Simulation summary

triclinic MgIn2VO6 (P1), at 300 K / r²SCAN+U / lattice thermal conductivity: 7.7 W/(m K) / isotopically pure lattice thermal conductivity: 7.8 W/(m K) / lattice thermal conductivity in 100 nm grains: 4.3 W/(m K) / lattice thermal diffusivity: 2.7 mm²/s / isochoric heat capacity: 2.83 MJ/(m³ K) / heat capacity weighted anharmonic linewidth percent of frequency: 2.1
hexagonal Pt2Sn3 (P6_3/mmc) / PBEsol + spin-orbit coupling / superconducting gap: 0.023 meV / London penetration depth: 46 nm / coherence length: 5300 nm / Sommerfeld coefficient with phonon enhancement: 5.3 mJ/(K² mol of formula units) / states of both spins at Fermi level: 0.32 per eV per atom / plasma energy: 5.1 eV
Cd2B2O5 (P-1) / r²SCAN / highest phonon frequency: 1504 cm-1 / highest longitudinal phonon frequency at gamma: 1491 cm-1 / mean phonon frequency: 498 cm-1 / Debye temperature of the mean phonon frequency: 955 K / widest phonon gap: 196 cm-1 / zero point energy: 92.6 meV/atom
monoclinic RhTeCl (C2/m) / r²SCAN + spin-orbit coupling (remark: The undoped crystal's own electrons and holes change the coefficient by 10 μV/K or more up to 10¹⁸ per cm³ at 600 K and up to 10¹⁹ at 900 K, and the second set's often at heavier doping and lower temperature too. Those values, of which some even have their sign reversed, hang on the gap, and on giving electrons and holes the same relaxation time. r2SCAN usually makes a gap too narrow. HSE06 gives these bands a gap of 1.63 eV) / undoped conductivity over relaxation time (best conducting, 600 K): 0.0033 ×10¹⁸ per Ω m s / undoped conductivity over relaxation time (best conducting, 900 K): 0.11 ×10¹⁸ per Ω m s / undoped conductivity over relaxation time (second, 600 K): 0.0030 ×10¹⁸ per Ω m s / undoped conductivity over relaxation time (second, 900 K): 0.096 ×10¹⁸ per Ω m s / undoped conductivity over relaxation time (third, 600 K): 0.0025 ×10¹⁸ per Ω m s / undoped conductivity over relaxation time (third, 900 K): 0.080 ×10¹⁸ per Ω m s
triclinic BiMgO(AsO4) (P-1), free carriers (electrons) / r²SCAN + spin-orbit coupling / Seebeck coefficient at 600 K (doping 1e+18 per cm³): -715 μV/K / Seebeck coefficient at 600 K (doping 1e+19 per cm³): -517 μV/K / Seebeck coefficient at 600 K (doping 1e+20 per cm³): -320 μV/K / Seebeck coefficient at 600 K (doping 1e+21 per cm³): -132 μV/K
monoclinic SbS2 (C2/m), holes / r²SCAN + spin-orbit coupling / Seebeck coefficient at 900 K (doping 1e+18 per cm³): 686 μV/K / Seebeck coefficient at 900 K (doping 1e+19 per cm³): 493 μV/K / Seebeck coefficient at 900 K (doping 1e+20 per cm³): 300 μV/K / Seebeck coefficient at 900 K (doping 1e+21 per cm³): 134 μV/K
SrAl2H2 (P-3m1) / HSE06 + spin-orbit coupling / undoped Seebeck coefficient with scattering by density of states (300 K): 11 μV/K / undoped Seebeck coefficient with scattering by density of states (600 K): 21 μV/K / undoped Seebeck coefficient with scattering by density of states (900 K): 17 μV/K
CaF2-type UN2 / r²SCAN + spin-orbit coupling (remark: The undoped crystal's own electrons and holes change the coefficient by 10 μV/K or more up to 10¹⁸ per cm³ at 600 K and up to 10²⁰ at 900 K, and the second set's often at heavier doping and lower temperature too. Those values hang on the gap, and on giving electrons and holes the same relaxation time. r2SCAN usually makes a gap too narrow. HSE06 gives these bands a gap of 1.35 eV) / undoped Seebeck coefficient with scattering by density of states (600 K): 37 μV/K / undoped Seebeck coefficient with scattering by density of states (900 K): 111 μV/K